Simulation summary

Formula & Symmetry & System & Functional & Remark & Surface energy [J/m²] \\
\hline
SnHgS$_{2}$(001) surface & No. 2 & 9.2 Å film & MACE-MPA-0 (machine-learned potential) & - & 0.32 \\
K$_{2}$Pt(111) surface & No. 225 & 8.6 Å film & r2SCAN meta-GGA & - & 0.19 \\
Zr$_{2}$CoGa$_{3}$(10$\bar{1}$0) surface & No. 194 & 9.0 Å film & MACE-MPA-0 (machine-learned potential) & - & 1.59 \\
ZnInNO(010) surface & No. 26 & 17.4 Å film & PET-OMat-S (machine-learned potential) & - & 1.43 \\
sigma-Ni2P2O7 & P21/c & (010) surface, 14.7 Å film & HSE06 hybrid DFT & not the ground state & 0.57 \\
FeNiCu$_{2}$(110) surface & No. 99 & 3.5 Å film & DFT (PBEsol) & - & 2.19 \\
ZrCo$_{2}$Ni$_{4}$(101) surface & No. 139 & 3.7 Å film & r2SCAN meta-GGA & doubtful: it includes the strain energy of another functional's geometry & 2.42 \\
TiTaMn(100) surface & No. 107 & 10.6 Å film & r2SCAN meta-GGA & - & 2.14 \\
Sc$_{2}$RuIr(110) surface & No. 225 & 4.5 Å film & r2SCAN meta-GGA & - & 2.09 \\
Sr$_{2}$SbBr(100) surface & No. 141 & 9.7 Å film & r2SCAN meta-GGA & - & 0.37 \\
BaZnOS(100) surface & No. 29 & 6.2 Å film & vdW-DF3-opt1 & doubtful: it includes the strain energy of another functional's geometry & 0.47 \\
YPtAl(010) surface & No. 62 & 6.6 Å film & vdW-DF2 & doubtful: it includes the strain energy of another functional's geometry & 1.20 \\
Sc$_{4}$ZnC$_{2}$Bi(11$\bar{2}$0) surface & No. 187 & 6.7 Å film & r2SCAN+rVV10 & doubtful: it includes the strain energy of another functional's geometry & 1.37 \\
YScSe$_{2}$(11$\bar{2}$0) surface & No. 160 & 9.6 Å film & DFT (PBEsol) & - & 1.08 \\
Sc$_{2}$MnRh$_{3}$(010) surface & No. 65 & 19.7 Å film & HSE06 hybrid DFT & doubtful: it includes the strain energy of another functional's geometry & 2.00 \\
RbGeF$_{2}$Cl(010) surface & No. 11 & 18.0 Å film & HSE06 hybrid DFT & - & 0.11 \\
ZrIn3 & I4/mmm & (100) surface, 10.6 Å film & CHGNet 0.3.0 (machine-learned potential) & - & 0.46 \\
rutile MgF$_{2}$(110) surface & No. 136 & 9.8 Å film & r2SCAN+D4 & - & 0.88 \\
BaMgAg(001) surface & No. 62 & 17.9 Å film & r2SCAN meta-GGA & - & 0.56 \\
AlB2-type VB$_{2}$(10$\bar{1}$1) surface & - & 15.6 Å film & mBEEF & doubtful: it includes the strain energy of another functional's geometry & 2.17 \\
MgGa & Cmcm & (010) surface, 9.8 Å film & PET-MAD-S 1.6 (machine-learned potential) & - & 0.78 \\
Y5Ag & P4/mmm & (110) surface, 10.0 Å film & BLYP & doubtful: it includes the strain energy of another functional's geometry & 0.78 \\
Ag$_{7}$Al(100) surface & No. 139 & 8.1 Å film & r2SCAN meta-GGA & - & 1.05 \\
Sc3RhCu2 & P-3m1 & (10-10) surface, 3.9 Å film & HSE06 hybrid DFT & doubtful: it includes the strain energy of another functional's geometry & 1.53 \\
Ir$_{5}$Rh$_{4}$Co(110) surface & No. 123 & 7.6 Å film & r2SCAN meta-GGA & doubtful & 2.92 \\
La$_{6}$In$_{2}$Sb(10$\bar{1}$0) surface & No. 189 & 22.6 Å film & DFT-LDA & doubtful: it includes the strain energy of another functional's geometry & 0.98 \\
Mn$_{4}$FeNi$_{5}$(110) surface & No. 123 & 7.7 Å film & PET-OMat-S (machine-learned potential) & - & 1.90 \\
B2 HfRu(110) surface & - & 18.1 Å film & SevenNet-l3i5 (machine-learned potential) & - & 1.74 \\
TaPd & P4/mmm & (101) surface, 11.5 Å film & HSE06 hybrid DFT & doubtful: it includes the strain energy of another functional's geometry & 2.32 \\
CoPd2 & Immm & (001) surface, 8.1 Å film & PET-OMat-S (machine-learned potential) & - & 1.67 \\
Ni$_{4}$Au$_{2}$Si$_{7}$(001) surface & No. 12 & 14.9 Å film & r2SCAN meta-GGA & - & 1.95 \\
CdHg$_{2}$Zn$_{2}$Se$_{5}$(010) surface & No. 44 & 6.3 Å film & r2SCAN meta-GGA & - & 0.33 \\